{"formula": "BeNiO2", "sg": "P3m1", "xc": "PBE", "remark": "doubtful", "spin polarization near the Fermi level [%]": -94.06}
{"formula": "gamma′-Fe3NiN", "xc": "PBEsol", "spin polarization near the Fermi level [%]": -44.66, "maximum local spin moment [μB]": 2.269}
{"formula": "TaV2MoSe6", "sg": "R3", "case": "+2.25% biaxial strain in the (0001) plane, other dimensions held", "xc": "PBE", "remark": "doubtful: the average over energy may be far from the value at the Fermi level itself, and can even change the other way", "spin polarization near the Fermi level [%]": 17.65}
{"formula": "Ti3Co3Ge2Si", "sg": "P-62m", "case": "+1% biaxial strain in the (0001) plane, other dimensions held", "xc": "PBE", "spin polarization near the Fermi level [%]": 11.64, "maximum local spin moment [μB]": 0.274, "ΔE vs. the undeformed cell [meV/atom]": 2.198, "mean in-plane stress (negative in compression) [GPa]": 3.534}
{"formula": "VAlO3", "sg": "R32", "case": "+1.5% biaxial strain in the (0001) plane, other dimensions held", "xc": "AM05", "spin polarization near the Fermi level [%]": 99.99, "maximum local spin moment [μB]": 1.838}
{"formula": "TaWCrN3", "sg": "P3m1", "xc": "WC", "remark": "doubtful: the result may owe much to the strain of another method's geometry", "spin polarization near the Fermi level [%]": 81.72, "maximum local spin moment [μB]": 1.725}
{"formula": "CePd2Ga2", "sg": "P4/nmm", "case": "+1.5% biaxial strain in the (110) plane", "xc": "r2SCAN", "spin polarization near the Fermi level [%]": 56.76, "maximum local spin moment [μB]": 0.695, "ΔE vs. the undeformed cell [meV/atom]": 1.012, "mean in-plane stress (negative in compression) [GPa]": 0.759}
{"formula": "Ba2La2MnO6", "sg": "I4/mmm", "xc": "PBE", "remark": "doubtful", "spin polarization near the Fermi level [%]": -30.26}
{"formula": "Fe7O8", "sg": "R-3m", "case": "-3% uniaxial strain along [0001]", "xc": "PBEsol", "spin polarization near the Fermi level [%]": -13.22, "maximum local spin moment [μB]": 3.531}
{"formula": "CrP", "sg": "Fm-3m", "xc": "PBEsol", "spin polarization near the Fermi level [%]": 40.67, "maximum local spin moment [μB]": 2.439, "ΔE relative to Pnma [meV/atom]": 478.0}
{"formula": "VSSe", "sg": "P3m1", "xc": "PBE+D3(BJ)", "spin polarization near the Fermi level [%]": 0.34}
{"formula": "SbVSe4", "sg": "P-6m2", "xc": "PBE+D3(BJ)", "spin polarization near the Fermi level [%]": -21.94, "maximum local spin moment [μB]": 0.933}